formula & symmetry & system & functional & result \\
\hline
BaBe2ZnB2O6F2 & P-3 & external pressure of 2 GPa & DFT (r2SCAN) & mean electron effective mass 0.61 m_e \\
InGaAlTe3 & Cm & +0.8% (001) biaxial strain & HSE06+D3 & lattice constant a 18.27 Å; lattice constant b 4.192 Å; lattice constant c 10.84 Å; density 4.935 g/cm³; mean distance to the nearest neighbour 2.627 Å; shortest distance from Te to its first shell of neighbours 2.634 Å \\
B3N2As & Fmm2 & on the lattice of B3N2P & r²SCAN+D3(BJ) & mean distance to the nearest neighbour 1.494 Å; mean distance from the As site to its 3 nearest neighbours 1.837 Å \\
NaInSe2 & I-42d & - & DFT (r2SCAN) & mean electron effective mass 0.24 m_e \\